Calculated properties

Co2Si-type Sr2Ge, T = 300 K / DFT (r2SCAN) / upper cut-off frequency enclosing 50% of the integrated spectral thermal conductivity κ(ω) 39 cm^-1 / upper cut-off frequency enclosing 90% of the integrated spectral thermal conductivity κ(ω) 114 cm^-1
orthorhombic NaYSiO4 (Pnma), T = 600 K / DFT (r2SCAN) / upper cut-off frequency enclosing 50% of the integrated spectral thermal conductivity κ(ω) 70 cm^-1 / upper cut-off frequency enclosing 90% of the integrated spectral thermal conductivity κ(ω) 216 cm^-1
γ-LiFeO2, T = 300 K / r2SCAN+U / upper cut-off frequency enclosing 50% of the integrated spectral thermal conductivity κ(ω) 77 cm^-1 / upper cut-off frequency enclosing 90% of the integrated spectral thermal conductivity κ(ω) 305 cm^-1
orthorhombic Sr2CaP4 (Fdd2), T = 600 K / r2SCAN+rVV10 / upper cut-off frequency enclosing 50% of the integrated spectral thermal conductivity κ(ω) 40 cm^-1 / upper cut-off frequency enclosing 90% of the integrated spectral thermal conductivity κ(ω) 102 cm^-1
monoclinic Ca2Ge3O8 (C2/m), T = 600 K / DFT (r2SCAN) / upper cut-off frequency enclosing 50% of the integrated spectral thermal conductivity κ(ω) 75 cm^-1 / upper cut-off frequency enclosing 90% of the integrated spectral thermal conductivity κ(ω) 265 cm^-1
orthorhombic Ga4SnO7 (Pmn2_1), T = 300 K / DFT (r2SCAN) / upper cut-off frequency enclosing 50% of the integrated spectral thermal conductivity κ(ω) 39 cm^-1 / upper cut-off frequency enclosing 90% of the integrated spectral thermal conductivity κ(ω) 167 cm^-1
orthorhombic In2Ga3P3S3 (Pmm2), T = 300 K / DFT (r2SCAN) / upper cut-off frequency enclosing 50% of the integrated spectral thermal conductivity κ(ω) 60 cm^-1 / upper cut-off frequency enclosing 90% of the integrated spectral thermal conductivity κ(ω) 132 cm^-1
BaDyCuTe3 (Cmcm), at 600 K / r2SCAN+rVV10 / upper cut-off frequency enclosing 50% of the integrated spectral thermal conductivity κ(ω) 34 cm^-1 / upper cut-off frequency enclosing 90% of the integrated spectral thermal conductivity κ(ω) 89 cm^-1